We ran LDA on r2SCAN+rVV10 geometries on a capacitor stack at 0 V (film: wurtzite GaN (0001), both electrodes: B-terminated TiB2 (0001)) (8-cation-layer film, TiB2 electrodes (AlB2 structure) strained to the film's lattice, monodomain, sharp interfaces) (remark: not checked against measurements; the electrode is strained by up to 5.2%; carriers spilled into the film in r2SCAN+rVV10, so barriers and fields reflect a pinned band edge, not the interface) and found that its out-of-plane electric field E_z inside the film (negative if antiparallel to P) is 7.3 MV/cm.

When (001)-oriented polar orthorhombic HfO2 (space group Pca2_1) between short-circuited nitrogen-terminated VN(111) electrodes (8 cation layers thick, VN (NaCl structure) strained to the film's in-plane lattice, single-domain state, abrupt interfaces, polarization zero at cubic fluorite) is calculated with LDA on r2SCAN+rVV10 geometries (remark: not checked against measurements; an electrode reconstructed), the out-of-plane electric field E_z inside the film (negative if antiparallel to P) is 8.2 MV/cm.